Calculated properties

compound	space group	system	functional	result	experimental value
BaYCo4P4 (barium yttrium cobalt phosphide)	P4/mmm	3 GPa	MACE-MPA-0 (machine-learned potential)	elastic constant C44 64.46 GPa; Poisson's ratio (Hill average) 0.279; longitudinal speed of sound in a polycrystal 5.379 km/s; transverse speed of sound in a polycrystal 2.976 km/s; elastic Debye temperature 395.6 K	-
WAu7 intermetallic	I4/mmm	-	PET-OMat-S (machine-learned potential)	elastic constant C44 47.47 GPa; Poisson's ratio (Hill average) 0.418; longitudinal speed of sound in a polycrystal 3.217 km/s; transverse speed of sound in a polycrystal 1.209 km/s; elastic Debye temperature 156.8 K	-
MnFe6Co intermetallic	P4/mmm	-	MEAM (force field)	elastic constant C44 124.1 GPa; Poisson's ratio (Hill average) 0.306; longitudinal speed of sound in a polycrystal 5.987 km/s; transverse speed of sound in a polycrystal 3.164 km/s; elastic Debye temperature 463.5 K	-
GdCuIn intermetallic	P-62m	-	SevenNet-l3i5 (machine-learned potential)	elastic constant C44 33.03 GPa; Poisson's ratio (Hill average) 0.381; longitudinal speed of sound in a polycrystal 3.337 km/s; transverse speed of sound in a polycrystal 1.462 km/s; elastic Debye temperature 176.1 K	-
In2GaAl2Sb5	I-4m2	-	PET-OMAD-S (machine-learned potential)	elastic constant C44 30.99 GPa; Poisson's ratio (Hill average) 0.282; Vickers hardness (empirical estimate) 3.560 GPa; longitudinal speed of sound in a polycrystal 3.889 km/s; transverse speed of sound in a polycrystal 2.142 km/s; elastic Debye temperature 226.0 K	-
Y3Rh2Pt intermetallic	P4/mmm	with the lattice vectors of Sc3Rh2Pt	PET-OMAD-S (machine-learned potential)	elastic constant C44 77.21 GPa; Poisson's ratio (Hill average) 0.409; longitudinal speed of sound in a polycrystal 5.116 km/s; transverse speed of sound in a polycrystal 2.011 km/s; elastic Debye temperature 266.4 K	-
As1 Ba1 F1 Hg1	P4/nmm	-	DFT (PBEsol)	elastic constant C44 10.37 GPa; Poisson's ratio (Hill average) 0.350; longitudinal speed of sound in a polycrystal 3.040 km/s; transverse speed of sound in a polycrystal 1.461 km/s; elastic Debye temperature 173.2 K	-
Pb5 S1 Se2 Te2	R-3m	ordered R-3m structure with 43% unlike-atom pairs	MACE-MPA-0 (machine-learned potential)	elastic constant C44 31.35 GPa; highest zone-centre vibration of the computed cell 215.4 cm⁻¹; energy relative to the R-3m order with 29% unlike pairs -1.840 meV/atom; Poisson's ratio (Hill average) 0.282; longitudinal speed of sound in a polycrystal 3.015 km/s; transverse speed of sound in a polycrystal 1.662 km/s	-
CuAuSn6 intermetallic	R-3	-	SevenNet-l3i5 (machine-learned potential)	elastic constant C44 4.77 GPa; Poisson's ratio (Hill average) 0.450; longitudinal speed of sound in a polycrystal 2.654 km/s; transverse speed of sound in a polycrystal 0.800 km/s; elastic Debye temperature 92.43 K	-
InTlF6	R-3	-	PET-MAD-S 1.6 (machine-learned potential)	elastic constant C44 30.67 GPa; Poisson's ratio (Hill average) 0.236; longitudinal speed of sound in a polycrystal 2.916 km/s; transverse speed of sound in a polycrystal 1.714 km/s; elastic Debye temperature 229.6 K	-
Ge1 O4 Ti1	I-4m2	-	SevenNet-l3i5+D3(BJ) (machine-learned potential)	elastic constant C44 53.00 GPa; Poisson's ratio (Hill average) 0.350; longitudinal speed of sound in a polycrystal 7.568 km/s; transverse speed of sound in a polycrystal 3.634 km/s; elastic Debye temperature 543.5 K	-
Cu3Au-type ScIr3	-	-	r2SCAN meta-GGA	elastic constant C44 179.3 GPa; Poisson's ratio (Hill average) 0.301; longitudinal speed of sound in a polycrystal 4.984 km/s; transverse speed of sound in a polycrystal 2.659 km/s; elastic Debye temperature 358.2 K	-
CeYCu4In2 intermetallic	P4/mmm	-	MACE-MPA-0 (machine-learned potential)	elastic constant C44 41.55 GPa; Poisson's ratio (Hill average) 0.302; longitudinal speed of sound in a polycrystal 4.214 km/s; transverse speed of sound in a polycrystal 2.243 km/s; elastic Debye temperature 279.0 K	-
Hg2Mg3Te5 (mercury magnesium telluride)	R3m	-	PET-MAD-S 1.6 (machine-learned potential)	elastic constant C44 9.51 GPa; Poisson's ratio (Hill average) 0.366; longitudinal speed of sound in a polycrystal 3.091 km/s; transverse speed of sound in a polycrystal 1.422 km/s; elastic Debye temperature 146.6 K	-
In3GaSe4	R3m	-	PET-MAD-S 1.6+D3(BJ) (machine-learned potential)	elastic constant C44 9.98 GPa; Poisson's ratio (Hill average) 0.266	-
Nb4Ga3	P6/mmm	-	PET-OMAD-S (machine-learned potential)	elastic constant C44 69.85 GPa; Poisson's ratio (Hill average) 0.298; longitudinal speed of sound in a polycrystal 5.410 km/s; transverse speed of sound in a polycrystal 2.904 km/s; elastic Debye temperature 382.1 K	-
Pt2PdCo3	P3m1	-	SevenNet-l3i5 (machine-learned potential)	elastic constant C44 16.14 GPa; Poisson's ratio (Hill average) 0.416; longitudinal speed of sound in a polycrystal 4.212 km/s; transverse speed of sound in a polycrystal 1.597 km/s; elastic Debye temperature 225.3 K	-
Y2ScAlO6 (yttrium scandium aluminum oxide)	R-3	-	SevenNet-l3i5 (machine-learned potential)	elastic constant C44 51.49 GPa; Poisson's ratio (Hill average) 0.291; longitudinal speed of sound in a polycrystal 6.869 km/s; transverse speed of sound in a polycrystal 3.729 km/s; elastic Debye temperature 545.9 K	-
AgGaSe2 (silver gallium selenide)	P4_2/m	-	SevenNet-0 (machine-learned potential)	elastic constant C44 1.04 GPa; Poisson's ratio (Hill average) 0.282; longitudinal speed of sound in a polycrystal 1.623 km/s; transverse speed of sound in a polycrystal 0.895 km/s; elastic Debye temperature 90.59 K	AgGaSe2 (chalcopyrite, I-42d): Debye temperature = 156 K
LuScS2 (lutetium scandium sulfide)	P-3m1	-	PET-OMat-S (machine-learned potential)	elastic constant C44 78.73 GPa; Poisson's ratio (Hill average) 0.276; longitudinal speed of sound in a polycrystal 5.206 km/s; transverse speed of sound in a polycrystal 2.894 km/s; elastic Debye temperature 360.7 K	-
CsNa2P (cesium sodium phosphide)	R-3m	with the lattice vectors of CsNa2As	PET-OMat-S (machine-learned potential)	elastic constant C44 3.33 GPa; Poisson's ratio (Hill average) 0.220; longitudinal speed of sound in a polycrystal 2.774 km/s; transverse speed of sound in a polycrystal 1.662 km/s; elastic Debye temperature 165.8 K	-
Sc5SbBi4	I4/m	-	MACE-MPA-0 (machine-learned potential)	elastic constant C44 25.85 GPa; Poisson's ratio (Hill average) 0.259; longitudinal speed of sound in a polycrystal 3.848 km/s; transverse speed of sound in a polycrystal 2.194 km/s; elastic Debye temperature 242.2 K	-
Zr5S8 (zirconium sulfide)	R-3m	-	MACE-MPA-0 (machine-learned potential)	elastic constant C44 39.36 GPa; Poisson's ratio (Hill average) 0.257; longitudinal speed of sound in a polycrystal 5.240 km/s; transverse speed of sound in a polycrystal 2.996 km/s; elastic Debye temperature 357.5 K	-
HfZr3Ti3Al	P3m1	-	PET-OMAD-S (machine-learned potential)	elastic constant C44 34.06 GPa; Poisson's ratio (Hill average) 0.392; longitudinal speed of sound in a polycrystal 4.391 km/s; transverse speed of sound in a polycrystal 1.851 km/s; elastic Debye temperature 232.4 K	-